Compound  Symmetry  Theory  Result
MoNiIr  P2<sub>1</sub>/m  r²SCAN  elastic constant C<sub>44</sub> 106 GPa; elastic constant C<sub>55</sub> 147 GPa; elastic constant C<sub>66</sub> 90.3 GPa; elastic constant C<sub>15</sub> 0.6 GPa; elastic constant C<sub>25</sub> 6.0 GPa; elastic constant C<sub>35</sub> -6.3 GPa
Ag<sub>2</sub>C<sub>2</sub>O<sub>5</sub>  P1  r²SCAN  elastic constant C<sub>45</sub> 3.2 GPa; elastic constant C<sub>46</sub> 0.9 GPa; elastic constant C<sub>56</sub> 1.5 GPa
CrPd<sub>3</sub>Au<sub>4</sub>  Immm  r²SCAN  elastic constant C<sub>44</sub> 56.8 GPa; elastic constant C<sub>55</sub> 57.2 GPa; elastic constant C<sub>66</sub> 74.9 GPa
Sr<sub>6</sub>ZnIn  I4/mmm  r²SCAN  elastic constant C<sub>11</sub> 32.9 GPa; elastic constant C<sub>12</sub> 10.2 GPa; elastic constant C<sub>13</sub> 11.5 GPa; elastic constant C<sub>33</sub> 27.7 GPa; elastic constant C<sub>44</sub> 12.7 GPa; elastic constant C<sub>66</sub> 17.5 GPa
γ-NaAlO<sub>2</sub>  -  r²SCAN  elastic constant C<sub>11</sub> 110 GPa; elastic constant C<sub>12</sub> 51.2 GPa; elastic constant C<sub>13</sub> 83.0 GPa; elastic constant C<sub>33</sub> 169 GPa; elastic constant C<sub>44</sub> 68.2 GPa; elastic constant C<sub>66</sub> 41.6 GPa
HfCu<sub>2</sub>Si<sub>2</sub>  I4/mmm  r²SCAN  elastic constant C<sub>11</sub> 235 GPa; elastic constant C<sub>12</sub> 117 GPa; elastic constant C<sub>13</sub> 121 GPa; elastic constant C<sub>33</sub> 256 GPa; elastic constant C<sub>44</sub> 75.9 GPa; elastic constant C<sub>66</sub> 85.8 GPa
Fe2RuIr6  P-1  r²SCAN  elastic constant C<sub>24</sub> -1.9 GPa; elastic constant C<sub>25</sub> 12.9 GPa; elastic constant C<sub>26</sub> 1.1 GPa; elastic constant C<sub>34</sub> -6.9 GPa; elastic constant C<sub>35</sub> 2.4 GPa; elastic constant C<sub>36</sub> 0.1 GPa
Ca<sub>2</sub>ScTaN<sub>4</sub>  P2/m  r²SCAN  elastic constant C<sub>44</sub> 130 GPa; elastic constant C<sub>55</sub> 121 GPa; elastic constant C<sub>66</sub> 144 GPa; elastic constant C<sub>15</sub> -2.0 GPa; elastic constant C<sub>25</sub> 7.6 GPa; elastic constant C<sub>35</sub> -4.2 GPa
Mn2HfSe6  C2/m  r2SCAN+rVV10  elastic constant C<sub>44</sub> 40.0 GPa; elastic constant C<sub>55</sub> 25.6 GPa; elastic constant C<sub>66</sub> 15.3 GPa; elastic constant C<sub>15</sub> 8.4 GPa; elastic constant C<sub>25</sub> -0.1 GPa; elastic constant C<sub>35</sub> 25.4 GPa
ScAgAl  P6<sub>3</sub>/mmc  r²SCAN  elastic constant C<sub>11</sub> 190 GPa; elastic constant C<sub>12</sub> 64.4 GPa; elastic constant C<sub>13</sub> 55.2 GPa; elastic constant C<sub>33</sub> 111 GPa; elastic constant C<sub>44</sub> 49.6 GPa
Y<sub>4</sub>Au<sub>3</sub>Al  Pmm2  r²SCAN  elastic constant C<sub>11</sub> 95.8 GPa; elastic constant C<sub>12</sub> 65.0 GPa; elastic constant C<sub>13</sub> 59.5 GPa; elastic constant C<sub>22</sub> 122 GPa; elastic constant C<sub>23</sub> 72.5 GPa; elastic constant C<sub>33</sub> 133 GPa
SrPd<sub>2</sub>Al<sub>8</sub>  C2/m  r²SCAN  elastic constant C<sub>11</sub> 142 GPa; elastic constant C<sub>12</sub> 57.7 GPa; elastic constant C<sub>13</sub> 63.8 GPa; elastic constant C<sub>22</sub> 182 GPa; elastic constant C<sub>23</sub> 46.9 GPa; elastic constant C<sub>33</sub> 167 GPa
C<sub>10</sub>H<sub>6</sub>CoN<sub>6</sub>NaO<sub>8</sub>  P-1  r2SCAN+rVV10  elastic constant C<sub>11</sub> 31.8 GPa; elastic constant C<sub>12</sub> 16.7 GPa; elastic constant C<sub>13</sub> 23.9 GPa; elastic constant C<sub>22</sub> 36.7 GPa; elastic constant C<sub>23</sub> 24.3 GPa; elastic constant C<sub>33</sub> 60.4 GPa
Pd<sub>2</sub>AgAu<sub>9</sub>  P4/mmm  r²SCAN  elastic constant C<sub>11</sub> 172 GPa; elastic constant C<sub>12</sub> 141 GPa; elastic constant C<sub>13</sub> 144 GPa; elastic constant C<sub>33</sub> 169 GPa; elastic constant C<sub>44</sub> 35.5 GPa; elastic constant C<sub>66</sub> 29.3 GPa
wurtz-stannite Li<sub>2</sub>CdSnS<sub>4</sub>  -  r²SCAN  elastic constant C<sub>11</sub> 76.2 GPa; elastic constant C<sub>12</sub> 29.5 GPa; elastic constant C<sub>13</sub> 25.3 GPa; elastic constant C<sub>22</sub> 54.6 GPa; elastic constant C<sub>23</sub> 23.5 GPa; elastic constant C<sub>33</sub> 71.3 GPa
C<sub>7</sub>H<sub>6</sub>Cl<sub>2</sub>N<sub>2</sub>S  P-1  r2SCAN+rVV10  elastic constant C<sub>11</sub> 20.6 GPa; elastic constant C<sub>12</sub> 11.5 GPa; elastic constant C<sub>13</sub> 14.2 GPa; elastic constant C<sub>22</sub> 26.9 GPa; elastic constant C<sub>23</sub> 9.0 GPa; elastic constant C<sub>33</sub> 27.6 GPa
Y<sub>5</sub>RhZn<sub>4</sub>  P4/mmm  r²SCAN  elastic constant C<sub>11</sub> 111 GPa; elastic constant C<sub>12</sub> 58.2 GPa; elastic constant C<sub>13</sub> 53.3 GPa; elastic constant C<sub>33</sub> 102 GPa; elastic constant C<sub>44</sub> 41.5 GPa; elastic constant C<sub>66</sub> 47.6 GPa
MgPd<sub>8</sub>Sb<sub>2</sub>  Immm  r²SCAN  elastic constant C<sub>44</sub> 65.0 GPa; elastic constant C<sub>55</sub> 54.8 GPa; elastic constant C<sub>66</sub> 67.3 GPa
BiCuMo2O8  P1  r²SCAN  elastic constant C<sub>24</sub> 6.8 GPa; elastic constant C<sub>25</sub> 14.3 GPa; elastic constant C<sub>26</sub> -31.8 GPa; elastic constant C<sub>34</sub> 10.2 GPa; elastic constant C<sub>35</sub> -17.6 GPa; elastic constant C<sub>36</sub> -18.8 GPa
Sc<sub>2</sub>FeZn<sub>6</sub>  C2/m  r²SCAN  elastic constant C<sub>11</sub> 151 GPa; elastic constant C<sub>12</sub> 58.2 GPa; elastic constant C<sub>13</sub> 70.0 GPa; elastic constant C<sub>22</sub> 134 GPa; elastic constant C<sub>23</sub> 93.8 GPa; elastic constant C<sub>33</sub> 112 GPa
Rb<sub>4</sub>PdAs<sub>2</sub>S<sub>8</sub>  P-1  r2SCAN+rVV10  elastic constant C<sub>44</sub> 8.3 GPa; elastic constant C<sub>55</sub> 4.6 GPa; elastic constant C<sub>66</sub> 7.6 GPa; elastic constant C<sub>14</sub> 0.7 GPa; elastic constant C<sub>15</sub> 0.1 GPa; elastic constant C<sub>16</sub> -2.1 GPa
C<sub>7</sub>H<sub>15</sub>NO<sub>4</sub>  P2<sub>1</sub>  r2SCAN+rVV10  elastic constant C<sub>46</sub> -0.5 GPa
La<sub>3</sub>In<sub>3</sub>Al<sub>2</sub>  Cmcm  r²SCAN  elastic constant C<sub>44</sub> 27.2 GPa; elastic constant C<sub>55</sub> 55.9 GPa; elastic constant C<sub>66</sub> 38.9 GPa
VP<sub>3</sub>O<sub>9</sub>  Cc  r2SCAN+U  elastic constant C<sub>11</sub> 125 GPa; elastic constant C<sub>12</sub> 41.7 GPa; elastic constant C<sub>13</sub> 21.0 GPa; elastic constant C<sub>22</sub> 133 GPa; elastic constant C<sub>23</sub> 34.9 GPa; elastic constant C<sub>33</sub> 91.8 GPa
Bi<sub>2</sub>ZnPtO<sub>6</sub>  P2<sub>1</sub>/c  r²SCAN  elastic constant C<sub>46</sub> -0.5 GPa
LiCo<sub>2</sub>P<sub>3</sub>O<sub>10</sub>  P2<sub>1</sub>/m  r2SCAN+U  elastic constant C<sub>11</sub> 164 GPa; elastic constant C<sub>12</sub> 78.3 GPa; elastic constant C<sub>13</sub> 82.4 GPa; elastic constant C<sub>22</sub> 166 GPa; elastic constant C<sub>23</sub> 62.2 GPa; elastic constant C<sub>33</sub> 277 GPa
Y<sub>3</sub>Sc<sub>2</sub>S<sub>7</sub>  Cm  r²SCAN  elastic constant C<sub>11</sub> 134 GPa; elastic constant C<sub>12</sub> 54.3 GPa; elastic constant C<sub>13</sub> 61.8 GPa; elastic constant C<sub>22</sub> 170 GPa; elastic constant C<sub>23</sub> 46.7 GPa; elastic constant C<sub>33</sub> 148 GPa
Nb2Au  Fmmm  r²SCAN  elastic constant C<sub>11</sub> 204 GPa; elastic constant C<sub>12</sub> 158 GPa; elastic constant C<sub>13</sub> 163 GPa; elastic constant C<sub>22</sub> 238 GPa; elastic constant C<sub>23</sub> 125 GPa; elastic constant C<sub>33</sub> 298 GPa
MnInTeO6  Pc  r2SCAN+U  elastic constant C<sub>44</sub> 82.7 GPa; elastic constant C<sub>55</sub> 82.6 GPa; elastic constant C<sub>66</sub> 123 GPa; elastic constant C<sub>15</sub> 3.6 GPa; elastic constant C<sub>25</sub> 2.9 GPa; elastic constant C<sub>35</sub> -13.3 GPa
La<sub>4</sub>ZnGa<sub>2</sub>  R-3m  r²SCAN  elastic constant C<sub>11</sub> 70.7 GPa; elastic constant C<sub>12</sub> 38.8 GPa; elastic constant C<sub>13</sub> 23.3 GPa; elastic constant C<sub>33</sub> 78.5 GPa; elastic constant C<sub>44</sub> 13.0 GPa; elastic constant C<sub>14</sub> -3.1 GPa
Ba<sub>3</sub>Mg<sub>2</sub>P<sub>4</sub>  C2/m  r2SCAN+rVV10  elastic constant C<sub>46</sub> 6.0 GPa
YSc<sub>3</sub>O  P2<sub>1</sub>/c  r²SCAN  elastic constant C<sub>11</sub> 117 GPa; elastic constant C<sub>12</sub> 36.5 GPa; elastic constant C<sub>13</sub> 44.0 GPa; elastic constant C<sub>22</sub> 133 GPa; elastic constant C<sub>23</sub> 38.1 GPa; elastic constant C<sub>33</sub> 125 GPa